Computed values

## 4H-silicon carbide, F_C, 4H polytype, charge 0, spin 1/2, on the quasi-cubic site of C, about Cs symmetry, nucleus: F with 1 Si at 1.65 Å, part of the defect, 2.27 Å from the atom with the most spin
PBEsol on HSE06 geometries results
net unpaired spin inside the atomic Voronoi polyhedron: 0.018 electrons

## HfZrO₄ (HZO) (Pc), Cu_Hf, polar orthorhombic phase, Hf and Zr in alternate (001) planes, charge 0, spin 3/2, about C1 symmetry, nucleus: Cu with 6 O at 1.96 to 2.17 Å, part of the defect and with the most spin
HSE06 hybrid DFT results
remark: a lower, rearranged state exists
net unpaired spin inside the atomic Voronoi polyhedron: 1.027 electrons
s-orbital spin population in the atom's PAW sphere: -0.009 electrons
PAW-sphere p spin population of the atom: -0.012 electrons
d-orbital spin population in the atom's PAW sphere: 1.059 electrons

## alpha-quartz silica, Fe_Si, charge 0, spin 2, about C2 symmetry, nucleus: Si with 4 O at 1.60 to 1.62 Å, 3.2 Å from the atom with the most spin, mean of 2 alike
DD-PBE0 on HSE06 geometries results
net unpaired spin inside the atomic Voronoi polyhedron: 0.012 electrons

## zincblende SiGe (F4̄3m), Siᵢ, an ordered alloy, charge -1, spin 1/2, about C1 symmetry, nucleus: Si with 4 Ge at 2.38 to 2.40 Å, 5.17 Å from the atom with the most spin, the higher in isotropic coupling's size of 2 such
PBEsol on HSE06 geometries results
remark: the state is in doubt; probably depends on the cell's size
net unpaired spin inside the atomic Voronoi polyhedron: 0.011 electrons